compound & symmetry & case & theory & remark & result \\
\hline
Ruddlesden-Popper TiSr$_2$O$_4$ & I4/mmm & +0.75% shear deformation between [001] and [110] & vdW-DF-C09 & - & E$_{strain}$ 0.172 meV atom⁻¹; shear stress 0.544 GPa \\
BSi$_2$As & I$\bar{4}$2d & ε$_{biax}$ = +1% in the (100) plane, all other strains zero & Hartree-Fock & - & E$_{strain}$ 3.031 meV atom⁻¹; mean in-plane stress σ$_∥$ (positive = tensile) 2.844 GPa \\
Hg$_3$Cd$_3$Se$_2$Te$_4$ & Cm & uniaxial strain ∥ [010]: -1.2% & r2SCAN meta-GGA & - & E$_{strain}$ 0.603 meV atom⁻¹; uniaxial stress σ (positive in tension) -0.486 GPa \\
AuCaSrSb & F$\bar{4}$3m & uniaxial strain ∥ [100]: +1.5% & DFT-LDA & - & E$_{strain}$ 1.052 meV atom⁻¹; uniaxial stress σ (positive in tension) 0.895 GPa \\
Sc2Se2Te & Immm & +0.5% biaxial strain in the (100) plane & AM05 & - & E$_{strain}$ 0.419 meV atom⁻¹; mean in-plane stress σ$_∥$ (positive = tensile) 0.506 GPa \\
AlN & - & ε$_{biax}$ = -2.25% in the (11$\bar{2}$0) plane, all other strains zero & r2SCAN meta-GGA & - & E$_{strain}$ 17.01 meV atom⁻¹; mean in-plane stress σ$_∥$ (positive = tensile) -12.09 GPa \\
ordered HgSi$_{0.25}$Ge$_{0.75}$Te & P3m1 & (0001) biaxial strain, ε = -1.5% & DFT-LDA & doubtful & E$_{strain}$ 2.491 meV atom⁻¹ \\
MgTl$_{2}$SiTe$_{4}$ & I$\bar{4}$2m & +3% uniaxial strain along [100], other dimensions held & PET-OMat-S (machine-learned potential) & - & E$_{strain}$ 2.515 meV atom⁻¹; uniaxial stress σ (positive in tension) 0.771 GPa \\
GeTe2 & Pbcn & +2.25% shear strain between [100] and [001] & DFT (PBEsol) & - & E$_{strain}$ 0.966 meV atom⁻¹; shear stress 0.482 GPa \\
MgKPCl$_6$ & P312 & (10$\bar{1}$0) biaxial strain, ε = +1.2% & DFT-LDA & - & E$_{strain}$ 0.768 meV atom⁻¹; mean in-plane stress σ$_∥$ (positive = tensile) 0.402 GPa \\
ordered In$_{0.75}$Al$_{0.25}$P$_{0.5}$As$_{0.5}$ & Amm2 & uniaxial strain ∥ [001]: +1.5% & optPBE-vdW & - & E$_{strain}$ 1.005 meV atom⁻¹; uniaxial stress σ (positive in tension) 0.829 GPa \\
Ta2O5 & Cmmm & +2% biaxial strain in the (001) plane & PET-OMAD-S (machine-learned potential) & - & E$_{strain}$ 18.32 meV atom⁻¹; mean in-plane stress σ$_∥$ (positive = tensile) 10.16 GPa \\